Computed values

titanium monoselenide (TiSe) (space group Pnma, orthorhombic), (001) slab, 12.5 Å film | PET-OMAD-S (machine-learned potential) | surface energy γ: 1.06 J/m²
Pb1 S1 Se1 Zn1 (space group P3m1, trigonal), (112̄0) slab, 3.9 Å film | DFT (LDA) (remark: doubtful: the cells may differ in a second way, such as a distortion that only some of them made, so their differences needn't come from the stated change) | surface energy γ: 0.14 J/m²
iron (Fe) (space group Fm3̄m, cubic), (111) slab, 13.8 Å film | MACE-MPA-0 (machine-learned potential) | surface energy γ: 2.41 J/m² [experiment: Fe (Im-3m): mean surface energy = 2.1 J/m² (generally measured just below the melting point)]
rock-salt titanium mononitride, (001) slab, 18.9 Å film | DFT (PBEsol) | surface energy γ: 1.48 J/m²
matlockite (PbFCl), (100) slab, 10.0 Å film | DFT (PBE) | surface energy γ: 0.31 J/m²
Ge1 S1 Sn1 Te1 (space group Cm, monoclinic), (010) slab, 4.2 Å film | WC (remark: doubtful: it includes the strain energy of another functional's geometry) | surface energy γ: 0.27 J/m²
zinc-blende GaP (space group F-43m), (110) surface, 3.9 Å film | DFT (PBE) | surface energy γ: 0.57 J/m² [experiment: surface energy = 0.94 J/m² ((110) face, fracture energy, fracture experiments)]
zinc-blende cadmium sulphide (space group F4̄3m, cubic), (110) slab, 8.4 Å film | PBE+D3(BJ) (remark: doubtful: it includes the strain energy of another functional's geometry) | surface energy γ: 0.53 J/m²
cubic BAs (space group F-43m), (110) surface, 5.1 Å film | SevenNet-l3i5 (machine-learned potential) | surface energy γ: 1.14 J/m²
N3 Ti1 V1 W1 (space group Amm2, orthorhombic), (010) slab, 4.3 Å film | PET-MAD-S 1.6 (machine-learned potential) | surface energy γ: 3.20 J/m²
Cd1 Mg1 Te2 (space group P3m1, trigonal), (112̄0) slab, 9.3 Å film | DFT (PBEsol) (remark: doubtful: it includes the strain energy of another functional's geometry) | surface energy γ: 0.28 J/m²
α-Bi₂Pd, (001) slab, 5.6 Å film | DFT (r2SCAN) (remark: doubtful: it includes the strain energy of another functional's geometry) | surface energy γ: 0.43 J/m²
As2 O6 Pb1 (space group P3̄1m, trigonal), (112̄0) slab, 5.0 Å film | DFT (PBEsol) (remark: doubtful: it includes the strain energy of another functional's geometry) | surface energy γ: 0.53 J/m²
CsCl-type CsI (space group Pm-3m), (110) surface, 13.2 Å film | revPBE+D3 (remark: doubtful: it includes the strain energy of another functional's geometry) | surface energy γ: 0.25 J/m²
Al3 Co1 Ni1 Pt1 (space group Amm2, orthorhombic), (010) slab, 4.1 Å film | DFT (PBEsol) | surface energy γ: 1.86 J/m²
Mo3 Nb1 W2 (space group Cmm2, orthorhombic), (010) slab, 4.5 Å film | DFT (PBE) | surface energy γ: 2.76 J/m²
hexagonal zinc telluride (space group P6₃mc, hexagonal), (112̄0) slab, 6.4 Å film | AM05 | surface energy γ: 0.29 J/m² [experiment: ZnTe (F-43m): surface energy = 0.56 J/m² ((110) face, fracture energy, fracture experiments)]
alpha-quartz silicon dioxide (space group P3₂21, trigonal), (0001) slab, 11.0 Å film | PET-MAD-S 1.6 (machine-learned potential) | surface energy γ: 2.53 J/m² [experiment: SiO2 (quartz, P3121): mean surface energy = 0.78 J/m² (powder)]
hafnia (HfO₂) (space group Pca2₁, orthorhombic), (100) slab, 7.8 Å film | DFT (PBEsol) | surface energy γ: 2.86 J/m²
CoAl5 (space group P2/m), (001) surface, 6.5 Å film | DFT (PBE) (remark: doubtful: it includes the strain energy of another functional's geometry) | surface energy γ: 0.92 J/m²
Ga1 In1 Te5 (space group I4̄, tetragonal), (100) slab, 4.0 Å film | DFT (PBEsol) (remark: doubtful: the cell's symmetry or starting geometry may have kept it from a lower structure) | surface energy γ: 0.28 J/m²
rock-salt zirconium mononitride, (001) slab, 11.5 Å film | PET-OMAD-S (machine-learned potential) | surface energy γ: 1.45 J/m²
C2 Ta1 Y1 (space group R3̄m, rhombohedral), (112̄0) slab, 9.7 Å film | PET-OMat-S (machine-learned potential) | surface energy γ: 2.16 J/m²
Al1 As1 In1 Sb1 (space group R3m, rhombohedral), (112̄0) slab, 8.8 Å film | PET-OMat-S (machine-learned potential) | surface energy γ: 0.48 J/m²
MnP-type platinum monogermanide, (100) slab, 5.7 Å film | DFT (PBEsol) | surface energy γ: 1.52 J/m²
Al2 As5 Ga1 In2 (space group Cm, monoclinic), (010) slab, 4.2 Å film | DFT (PBE) | surface energy γ: 0.45 J/m²
MgZnO2 (space group P-6m2), (11-20) surface, 8.8 Å film | rigid-ion Morse (force field) | surface energy γ: 1.15 J/m²
As1 Cu1 N2 (space group I4̄2d, tetragonal), (110) slab, 6.4 Å film | SCAN (remark: doubtful: it includes the strain energy of another functional's geometry) | surface energy γ: 0.89 J/m²
C1 N2 Ti2 V1 (space group P3̄m1, trigonal), (101̄0) slab, 10.4 Å film | vdW-DF-cx (remark: doubtful: it includes the strain energy of another functional's geometry) | surface energy γ: 3.20 J/m²
Ge1 O4 Si1 (space group I4₁md, tetragonal), (110) slab, 8.6 Å film | SevenNet-0 (machine-learned potential) | surface energy γ: 0.82 J/m²
Al1 Cu1 (space group C2/m, monoclinic), (100) slab, 7.6 Å film | EAM (force field) | surface energy γ: 1.37 J/m²
Pb3 S2 Se1 (space group I4/mmm, tetragonal), (110) slab, 6.0 Å film | PET-OMat-S (machine-learned potential) | surface energy γ: 0.09 J/m²